Formula	Case	Method	Remark	Energy difference from the wurtzite phase, E − E_wurtzite [meV per formula unit]
In-doped layered hexagonal Al₀.₆₇Sc₀.₃₃N (16.7% of cation sites, layers held flat)	0 GPa, Al₂₄Sc₁₆In₈N₄₈ quasirandom supercell, single configuration	LDA	not checked against measurements	86.2
rock salt AlN with Sc on 33.3% of the cation sites	stress-free, one quasi-random Al32Sc16N48 cell	PBEsol	the same calculation in r2SCAN+rVV10 missed its lab check	-21.9
layered hexagonal (held flat) GaN with Yb on 4.17% of the cation sites	stress-free, one quasi-random Ga46Yb2N48 cell	HSE06 on r2SCAN+rVV10 geometries	not checked against measurements	455.7
zinc blende AlN with B on 16.7% of the cation sites	stress-free, one quasi-random Al40B8N48 cell	PBEsol	not checked against measurements	38.6
h-BN-like AlN constrained to flat layers with 8.33% cation-site Y forming continuous columns along [0001]	unstrained Al₄₄Y₄N₄₈ supercell	r2SCAN+rVV10	not checked against measurements	287.1
zb-GaN supercell whose cation sublattice is 2.08% zinc and whose anion sublattice is 2.08% oxygen	0 GPa, Ga₄₇ZnN₄₇O quasirandom supercell, single configuration	r2SCAN	not checked against measurements	14.2
ZB AlN containing 8.33% zinc and 8.33% zirconium (cation basis)	0 GPa, Al₄₀Zn₄Zr₄N₄₈ quasirandom supercell, single configuration	HSE06 on r2SCAN+rVV10 geometries	not checked against measurements	45.8
layered hexagonal polymorph of AlN (kept unbuckled) with scandium on 41.7% of all metal sites (those of one basal plane filled before the adjacent plane is started)	unstrained Al₂₈Sc₂₀N₄₈ supercell	r2SCAN+rVV10	not checked against measurements	7.4